Within r2SCAN meta-GGA, 211 MAX phase vanadium aluminium carbide ((11-20) biaxial strain, ε∥ = -2.4%, ε⊥ = 0) is found to have a density of states within about 0.2 eV of the Fermi level of 0.497 states/eV per atom, an energy relative to the unstrained cell of 20.65 meV/atom and a mean in-plane stress, positive in tension of -12.23 GPa. Within AM05, Co6GaAl5 (space group Cmmm, #65) is found to have a density of states within about 0.4 eV of the Fermi level of 0.522 states/eV per atom. Ti3Ru (space group Fm-3m, #225) was studied in BEEF-vdW, where its density of states within about 0.2 eV of the Fermi level equals 1.299 states/eV per atom, its mean Fermi velocity equals 3.004 10⁵ m/s, its spin polarisation near the Fermi level equals -15.13 % and its largest spin moment on one atom equals 1.037 μB. gallium orthovanadate (space group Cmcm, #63) (+1.5% strain along [100], no Poisson relaxation) was studied in HSE06 hybrid DFT, where its mean distance to the nearest neighbour equals 1.745 Å, its shortest distance from O to its first shell of neighbours equals 1.640 Å and its longest distance from O to its first shell of neighbours equals 2.018 Å. Within GGA-PBEsol, FeV2InN (space group P4/mmm, #123) (all spins aligned parallel) is found to have a volume of 12.1 Å³ per atom. BaCaCdSb2 (space group Cmc21) (+3% uniaxial strain along [100]) was studied in GGA-PBEsol, where its energy relative to the unstrained cell equals 5.503 meV/atom and its uniaxial stress, positive in tension equals 1.810 GPa. TaW3S8 (space group Imm2, #44) (at 3 GPa) was studied in revTPSS, where its calculated band gap equals 0.00 eV. Na2HgSiSSe3 (space group Cm, #8) (lattice parameters set to Ag2HgSiSSe3 values) was studied in r2SCANh, where its calculated smallest direct gap equals 2.186 eV and its median energy of the optical transitions equals 6.500 eV. LaYLu2O6 (space group P4/mmm) was studied in r2SCAN meta-GGA, where its formation energy equals -3.26 eV per atom. CdZnTe2 (space group Pmm2) was studied in bond-order (force field), where its volume equals 30.6 Å³ per atom. Within GGA-PBEsol, Y4Pd2ZnGa (space group R-3m, #166) is found to have a formation energy of -0.66 eV per atom. Within MACE-MPA-0 (machine-learned potential), YTi2Co2 (space group I4/mmm, #139) is found to have a lowest optical phonon at the zone centre (negative if imaginary) of 121.2 cm⁻¹. Hf4Pt3Au (space group Pm, #6) was studied in BEEF-vdW, where its formation energy equals -0.90 eV per atom. Sc2Ti2BiSb (space group Cmmm, #65) was studied in HSE06 hybrid DFT (remark: doubtful: it includes the strain energy of another functional's geometry), where its energy relative to the I4mm order equals 1.515 meV/atom. Within GGA-PBEsol, Fe5PdPt6 (space group Immm, #71) is found to have a net magnetic moment of 1.42 μB per atom. Mg5In (space group Amm2) was studied in GGA-PBEsol, where its bulk modulus equals 40 GPa. ordered In0.5Ga0.5Bi (space group C2/m, #12) was studied in HSE06 hybrid DFT, where its calculated band gap equals 0.00 eV. W4MoN5 (space group P-6m2) (-1.5% biaxial strain in the (11-20) plane) was studied in GGA-PBEsol, where its volume equals 9.9 Å³ per atom. Within r2SCAN meta-GGA, Ti3NbRu3Co (space group Amm2, #38) is found to have a formation energy of -0.62 eV per atom. Within r2SCAN meta-GGA, FeCoPtNi5 (space group Pmm2, #25) (remark: doubtful: it includes the strain energy of another functional's geometry) is found to have a formation energy of -0.09 eV per atom. Within PBE0, KAg3CdC6N6 (space group P312, #149) (ε_biax = +0.5% in the (0001) plane) is found to have a calculated band gap of 4.33 eV. Ga6AsP5 (space group C222, #21) was studied in evGW@r2SCAN, where its calculated band gap equals 2.14 eV. Within GGA-PBEsol, PbAgTeF (space group P4/nmm, #129) is found to have a formation energy of -0.97 eV per atom. UPtSn (space group P-62m, #189) was studied in GGA-PBEsol, where its net magnetic moment equals 0.88 μB per atom. Nb3Mn5Co3Zn (space group P3m1) was studied in GGA-PBEsol, where its elastic constant C13 equals 171.5 GPa, its elastic constant C33 equals 389.5 GPa, its elastic constant C44 equals 85.60 GPa, its largest spin moment on one atom equals 0.685 μB, its Poisson's ratio (Hill average) equals 0.321 and its longitudinal speed of sound in a polycrystal equals 6.488 km/s. ZrVS2Se2 (space group P-3m1, #164) (ε_biax = +1% in the (0001) plane) was studied in rev-vdW-DF2, where its net magnetic moment equals 0.17 μB per atom. Within HSE06 hybrid DFT, Cs6TeSO8F2 (space group F-43m, #216) (ε_biax = -1.5% in the (111) plane) is found to have a lattice constant a of 12.14 Å, a density of 4.173 g/cm³, a mean distance to the nearest neighbour of 2.246 Å, a shortest distance from S to its first shell of neighbours of 1.477 Å, a longest distance from S to its first shell of neighbours of 1.477 Å and a strain normal to the (111) plane of 1.192 %. Within r2SCAN meta-GGA, Ba2Ag4Sn3As (space group P-4m2, #115) is found to have a formation energy of -0.42 eV per atom. C4H6I2N2Zn (space group Cmcm) (at 2 GPa) was studied in DD-PBE0+SOC, where its calculated band gap equals 5.98 eV. PbHg3Te4 (space group P-43m) was studied in r2SCAN0, where its calculated band gap equals 1.02 eV. MoTlOCl4 (space group C2) (+2% uniaxial strain along [001]) was studied in HSE06 hybrid DFT, where its calculated band gap equals 1.67 eV. H6InGaN2F6 (space group Cm, #8) (ε_biax = +1% in the (001) plane) was studied in r2SCAN meta-GGA (remark: doubtful), where its hole mass (harmonic mean over directions) equals 4.499 m_e.